According to r2SCAN+D3(BJ), Ba2LaTaO6 (space group R-3) has a static εr of 41.9. Experiment gives Ba(La0.5Ta0.5)O3 (alloy) a static permittivity of 27.1 (ceramic, at 8.7 GHz).
According to r2SCAN+D3(BJ), LuAgO2 (space group P63/mmc) has a static εr of 10.2.
According to PBEsol, half-Heusler ZrPtPb has a static εr of 23.5.
According to PBEsol, Sc₂GeMoO₈ (space group I-4) has a static εr of 23.1.
According to PBEsol, akimotoite (MgSiO₃) (ε = +1.5% along [1-100], all other strain components zero) has a static εr of 10.1. As measured, unstrained MgSiO3 (enstatite, Pbca) has a static permittivity of 8.23 (natural mineral).
At the r2SCAN level, CsZnGaF₆ (space group P312) shows a static εr of 5.4.
According to PBEsol, KBaHgSb (space group F-43m) (remark: doubtful) has a static εr of 30.8.
At the PBEsol level, ordered Ga₀.₅Al₀.₅N (space group Cm) shows a static εr of 9.5.
At the r2SCAN level, Ca₃AlGa₂Si₂NbO₁₄ (space group C2) (uniaxial [100] strain of +1%) shows a static εr of 20.2.
At the r2SCAN level, SrAl4O7 (space group C2/c) (-2% uniaxial strain along [010]) shows a static εr of 7.0.
At the PBEsol level, CsIrSe₂ (space group R-3m) (remark: doubtful) shows a static εr of 13.9.
According to r2SCAN, ordered Ta₀.₅Nb₀.₅CoSi (space group P-4m2) (under biaxial strain of +0.75% in the (001) plane) has a static εr of 29.9.
According to SOGGA11, ordered Zn₀.₇₅Cd₀.₂₅Te (space group Amm2) has a static εr of 9.2.
At the r2SCAN+D3(BJ)-ATM level, Cs₂AgGaF₆ (space group Fm-3m) shows a static εr of 7.3.
According to PBEsol, MgGeAs₂ (space group Pna2₁) (remark: doubtful) has a static εr of 13.9.
According to r2SCAN, MgBe₂Se₂S (space group Cc) has a static εr of 7.5.